vacant O site near the boundary between non-crystalline HfO2 and non-crystalline In2O3, distance to interface 2 = 5.3 Å, in a-In2O3, In coordination number 4
functional: HSE
remark: one site in one model; shallow levels aren't counted; the defect moves or rebonds away from this site; a lower structure may be missing
charge state stable throughout the band gap of amorphous In2O3: 2 e